Simulation summary

With HSE06-D3//r2SCAN+rVV10, we obtain for Si₂Cl₆ on fluorinated m-ZrO₂(-111), surface F density 18.0 × 10¹⁴ cm⁻² (coverage 0.75 per nm², intact) (remark: not checked against measurements; the surface is metastable, as it has a lower form) an adsorption energy (negative if bound) of -0.72 eV.